* amorphous ZrF4, reaction Zr* + 4 F* + 2 SiI4(g) → Zr vacancy + ZrF2I2(g) + 2 SiFI3(g) at a top Zr atom (originally bonded to 6 F), 1.39 nm² cell: rev-vdW-DF2//r2SCAN+rVV10 (remark: r2SCAN+rVV10 missed its lab check on which materials etch; one site of one small amorphous model) ΔE_rxn per atom removed (overall reaction) 2.11 eV
* wurtzite GaN [P63mc], (As_N + Mn_Ga) complex, charge 0, spin 2, about C3v symmetry, nucleus: Ga with 3 N at 1.93 to 1.94 Å and 1 As at 2.30 Å, 3.86 Å from the atom with the most spin, mean of 3 alike: DD-PBE0 on HSE06 geometries ⁶⁹Ga nuclear quadrupole coupling eQV_zz/h 8.46 MHz, N↑ − N↓ in the atom's Voronoi cell 0.003 electrons
* amorphous SiO2 with 4.1 OH/nm², band of the O-H stretch of hydrogen-bonded OH bonded to Si (the highest in wavenumber of 3 such; one mode per cell) at the reacting site after the step O-H* + SiMe3(NEt2) → O-SiMe2(NEt2)* + CH4, 1.5 nm² cell: PBEsol (remark: not checked against measurements; one small patch, and a learned potential made the glass; the product may have lower forms) infrared band strength per cell for out-of-plane polarisation 14 km/mol
* dissociation of adsorbed SiH3OCH3 into adsorbed CH3O and SiH3 on Si-terminated ZrSi2(021) (lattice parameters c < a < b): optB88-vdW//rev-vdW-DF2 (remark: the same calculation in rev-vdW-DF2 missed its lab check) barrier height from the adsorbed reactant to the transition state 0.21 eV, transition-state level on the energy profile, with the gas-phase reactant as zero -0.58 eV
* free-standing HfO2 slab (parent phase: tetragonal P42/nmc, orientation: (101), cation layers: 6), indexed on a 3.6 × 3.6 × 5.2 Å cell, with 2 H2O taken up on each face, doped with 2 Gd for Hf and 1 O vacancy per 45 Å² cell, dopants in the middle layers: PBEsol on r2SCAN+rVV10 geometries (remark: not checked against measurements; the doped film is only metastable; sensitive to the arrangement of H; its sign can depend on which middle layer the dopants took) doping-induced change in the work function difference between faces (initially higher vacuum-level face minus initially lower) 0.74 eV
* one cadmium atom on an unsupported 1H-WSe2 monolayer with two neighbouring selenium vacancies on the upper side: RPBE on r2SCAN+rVV10 geometries (remark: not checked against measurements; assumes that the spin changes freely) energy barrier for penetration through the sheet from above, measured from the landing site 4.03 eV, Eb(bottom→top) through the sheet, referenced to the landing site 4.60 eV
* gas-phase dissociative electron attachment e⁻ + B(CH2Ph)Cl2 → B(CH2Ph)Cl + Cl⁻: CCSD(T)//ωB97X-D3(BJ) (remark: not checked against measurements) thermochemical threshold Eth(0 K) 1.67 eV
* Mo [Im-3m], O-P pair (interstitial O and P on Mo's site), 108-site supercell, 2.81 Å apart, sharing no host neighbours, O beside 5 Mo: r2SCAN P off-site displacement 0.36 Å
* a-In2O3, O atom (bonded to 3 In at 2.10 to 2.11 Å), defect-free, quenched sample 7: r2SCAN (remark: such values missed their lab check; a learned potential made the glass) electric quadrupole coupling constant C_Q of the O-17 nucleus 4.30 MHz, ηQ 0.41
* β-Si3N4(0001) slab with 6.0 NH2 and 6.0 NH surface sites per nm², reaction N-H* + SiMe2(OMe)2 → N-SiMe2(OMe)* + MeOH (first ligand exchange), 1.50 nm² cell: transition-state theory on HSE06-D3(BJ)//r2SCAN+rVV10 with a CCSD(T) cluster correction (remark: r2SCAN+rVV10 missed its lab check on barriers; a higher saddle may lie on the way) base-10 logarithm of the forward reaction rate constant (s⁻¹) from the adsorbed complex at 100 °C -5.7, base-10 logarithm of the forward reaction rate constant (s⁻¹) from the adsorbed complex at 200 °C -2.2, base-10 logarithm of the forward reaction rate constant (s⁻¹) from the adsorbed complex at 300 °C 0.0, base-10 logarithm of the forward reaction rate constant (s⁻¹) from the adsorbed complex at 400 °C 1.6
* zinc blende ZnSe [F-43m], point defect C_Zn, neutral, 1e20 defects/cm³: r2SCAN + T-matrix and Boltzmann transport (remark: this method missed its lab check) suppression of the phonon thermal conductivity at room temperature 44 %, 1/κ_defective − 1/κ_pristine at room temperature 44 m K/kW
* bare AlN (10-10) substrate, F atom (bonded to Al of the surface; the lower in binding energy of 2 such; one of 2 alike) of reacted hexafluorobutadiene (split into 3 × F (on Al) and C4F3 (on Al and N)), coverage 1.08 per nm²: r2SCAN+rVV10 (remark: other products may be lower) F(adsorbate)-Al(surface) bond distance 1.66 Å, vertical distance above the highest heavy atom of the adsorbate-free surface 1.7 Å